At the GGA-PBEsol level, In4Al3N7 (space group I-4m2) shows an elastic constant C13 of 133.8 GPa, an elastic constant C33 of 214.1 GPa, an elastic constant C44 of 102.4 GPa, a Poisson's ratio (Hill average) of 0.302 and a Vickers hardness (empirical estimate) of 11.12 GPa. According to GGA-PBEsol, Rb2RuCl5Br (space group I4mm) has an elastic constant C13 of 10.75 GPa, an elastic constant C33 of 19.94 GPa, an elastic constant C44 of 8.87 GPa, a largest spin moment on one atom of 1.306 μB, a Poisson's ratio (Hill average) of 0.285 and a longitudinal speed of sound in a polycrystal of 2.549 km/s. According to GGA-PBEsol, CuGa3P2Se2 (space group P-4m2) has an elastic constant C13 of 60.12 GPa, an elastic constant C33 of 113.5 GPa, an elastic constant C44 of 50.75 GPa and a Poisson's ratio (Hill average) of 0.282. According to GGA-PBEsol, NiSrSi₂ (space group R-3m) has an elastic constant C13 of 40.44 GPa, an elastic constant C33 of 118.2 GPa, an elastic constant C44 of 52.22 GPa, a Poisson's ratio (Hill average) of 0.252, a longitudinal speed of sound in a polycrystal of 5.861 km/s and a transverse speed of sound in a polycrystal of 3.376 km/s. According to GGA-PBEsol, AgPt₂Mo (space group P4/mmm) has an elastic constant C13 of 170.0 GPa, an elastic constant C33 of 306.0 GPa, an elastic constant C44 of 97.82 GPa, a Poisson's ratio (Hill average) of 0.311, a longitudinal speed of sound in a polycrystal of 4.685 km/s and a transverse speed of sound in a polycrystal of 2.453 km/s. According to GGA-PBEsol, AlGa₃Cu₄O₈ (space group P-3m1) has an elastic constant C13 of 106.2 GPa, an elastic constant C33 of 518.9 GPa, an elastic constant C44 of 32.94 GPa and a Poisson's ratio (Hill average) of 0.327. According to GGA-PBEsol, Co2NiGa3 (space group P-3m1) has an elastic constant C13 of 110.4 GPa, an elastic constant C33 of 339.7 GPa, an elastic constant C44 of 42.23 GPa, a largest spin moment on one atom of 0.546 μB, a Poisson's ratio (Hill average) of 0.391 and a longitudinal speed of sound in a polycrystal of 5.146 km/s. At the GGA-PBEsol level, ScYSe₂ (space group P-3m1) shows an elastic constant C13 of 72.53 GPa, an elastic constant C33 of 148.6 GPa, an elastic constant C44 of 76.05 GPa, a Poisson's ratio (Hill average) of 0.262, a longitudinal speed of sound in a polycrystal of 5.220 km/s and a transverse speed of sound in a polycrystal of 2.963 km/s. At the GGA-PBEsol level, Ni₂CoFe₂ (space group R-3m) shows an elastic constant C13 of 104.0 GPa, an elastic constant C33 of 387.1 GPa, an elastic constant C44 of 57.91 GPa, a largest spin moment on one atom of 2.349 μB, a Poisson's ratio (Hill average) of 0.329 and a longitudinal speed of sound in a polycrystal of 5.439 km/s. According to GGA-PBEsol, GaMnMoC (space group P-3m1) has an elastic constant C13 of 164.4 GPa, an elastic constant C33 of 316.1 GPa, an elastic constant C44 of 123.2 GPa, a largest spin moment on one atom of 2.010 μB, a Poisson's ratio (Hill average) of 0.274 and a longitudinal speed of sound in a polycrystal of 6.322 km/s. According to GGA-PBEsol, Sn₂AuSb (space group R-3m) has an elastic constant C13 of 62.74 GPa, an elastic constant C33 of 86.15 GPa, an elastic constant C44 of 44.78 GPa, a Poisson's ratio (Hill average) of 0.358, a longitudinal speed of sound in a polycrystal of 3.301 km/s and a transverse speed of sound in a polycrystal of 1.553 km/s. At the GGA-PBEsol level, NaCd2InS4 (space group I-42m) shows an elastic constant C13 of 43.55 GPa, an elastic constant C33 of 52.37 GPa, an elastic constant C44 of 20.20 GPa, a Poisson's ratio (Hill average) of 0.375, a longitudinal speed of sound in a polycrystal of 4.058 km/s and a transverse speed of sound in a polycrystal of 1.814 km/s. At the GGA-PBEsol level, Ni₃Co₁₀Ir (space group P3m1) shows an elastic constant C13 of 135.4 GPa, an elastic constant C33 of 448.0 GPa, an elastic constant C44 of 99.63 GPa, a largest spin moment on one atom of 1.768 μB and a Poisson's ratio (Hill average) of 0.296. At the GGA-PBEsol level, Al₄PAs₂Sb (space group I-42m) shows an elastic constant C13 of 53.22 GPa, an elastic constant C33 of 103.4 GPa, an elastic constant C44 of 49.11 GPa, a Poisson's ratio (Hill average) of 0.272, a Vickers hardness (empirical estimate) of 5.698 GPa and a longitudinal speed of sound in a polycrystal of 5.776 km/s. At the GGA-PBEsol level, Al₃InSc₄N₈ (space group R3m) shows an elastic constant C13 of 94.18 GPa, an elastic constant C33 of 488.9 GPa, an elastic constant C44 of 146.4 GPa and a Poisson's ratio (Hill average) of 0.217. At the r²SCAN level, Fe₂MoV (space group P4/mmm) shows an elastic constant C13 of 172.3 GPa, an elastic constant C33 of 451.3 GPa, an elastic constant C44 of 119.2 GPa, a Poisson's ratio (Hill average) of 0.303, a longitudinal speed of sound in a polycrystal of 7.023 km/s and a transverse speed of sound in a polycrystal of 3.736 km/s.